Computed values

* α-cristobalite SiO2(101) with 4.9 single silanols per nm², etch step (*O)2ZrF2 + HF(g) + H2O(g) → (*O)ZrF3···*OH + H2O(g) (HF adding across the Zr-O back bond, with H2O as the proton's relay; once the site has reacted with 1 HF; Zr in place of the reacting Si atom; the site also has a dative bond to *OH), 1.63 nm² cell: HSE06-D3(BJ)//r2SCAN+rVV10 (remark: r2SCAN+rVV10 missed its lab check on barriers) relative TS energy (separated reactants = 0) -1.44 eV
* molybdenum thermal ALD on the Mo(321) surface by alternating Mo(CO)6 and H2O pulses, doses: 10 Pa for 2 s then 100 Pa for 10 s, with 5 s purges: a mean-field microkinetic model on r2SCAN+rVV10//rev-vdW-DF2 (worse than guessing on published processes) (remark: this model missed its lab check; every site acts as a step edge in the model; the model has no sink for the precursor's carbon, so any that stays limits growth; saturation is unsure, as dense layers rebuild the surface; unlimited, CVD-like growth from an endless supply of gas, with solid C favoured) net Mo loading per cycle at T = 300 °C 5000 atoms/nm², net Mo loading per cycle at T = 400 °C 49000 atoms/nm²
* W substituting for Si at the coincidence interface of tetragonal WSi2(110) with Si-terminated 3C-SiC(111), antisite occupying an Si site 0.7 Å from the interface plane, one per 0.71 nm², surface cells matched 4:9, rotated by 0.2°, SiC strained -1.7% and -2.5%: r2SCAN (remark: not checked against measurements; an idealized interface, with no sites tried inside the SiC) E_seg vs. substitutional solute in bulk WSi2 (E_seg < 0: segregation favored) -3.47 eV
* Rh2Si in Pnma, (102) surface, outer planes as cut: Si/Si/Si/Rh at depths of 0.0/0.1/0.2/0.4 Å, axes: 5.5 × 3.9 × 7.4 Å: RPBE//rev-vdW-DF2 (remark: not checked against measurements) workfunction 4.58 eV
* CH3NH adsorbate on the mixed molybdenum/nitrogen termination of beta-Mo2N(001): RPBE//rev-vdW-DF2 (remark: the same calculation in rev-vdW-DF2 missed its lab check) E_form (ref. CH4(g), NH3(g), H2(g)) 0.74 eV
* non-crystalline Si3N4 with 4.3 surface NH2 and 4.3 surface NH per square nanometer, reaction N-H* + MoO2Cl2 → N-MoO2Cl* + HCl at a full inhibitor layer of benzenethiol (bound by PhSH + NH2* → C6H5S* + NH3; 3.4 per nm²), less one molecule per cell,, 10 Pa gas pressure, 1.16 nm² cell: transition-state theory on ωB97M-V//r2SCAN+rVV10 (remark: not checked against measurements; its edge-sharing tetrahedra may be unusually reactive; one patch of a glass that a learned potential made; the slab has a lower form; with estimated vibrations) activation energy for reaction out of the adsorbed state from the Arrhenius equation at 400 °C 1.50 eV, log10 of the forward rate constant from the adsorbed state (s⁻¹) at 400 °C 2.0, log10 of the fraction of impinging molecules that react at 400 °C -7.5
* amorphous In-Ga-Zn oxide (In:Ga:Zn = 1:1:2), O atom (bonded to 2 Ga and 1 Zn at 1.84 to 1.97 Å) (the higher in coupling of 2 such), defect-free, quenched sample 5: r2SCAN (remark: such values missed their lab check; a learned potential made the glass) ¹⁷O NMR quadrupolar coupling parameter C_Q 4.22 MHz, electric field gradient asymmetry parameter 0.36
* Hf0.5Zr0.5O2 (polar orthorhombic Pca2₁) doped with Ga on 6.25% of the cation sublattice and charge-balanced by vacancies on 1.56% of O sites, (111) epitaxial film, biaxial strain of +2%, alloy modelled by one Hf15Zr15Ga2O63 SQS, spatially uniform switching where the spacer layers turn polar and the polar layers turn into spacers: r2SCAN+rVV10 transition-state cell volume normalized per cation site 33.95 Å³, computed VBM–CBM gap (at the transition state) 4.16 eV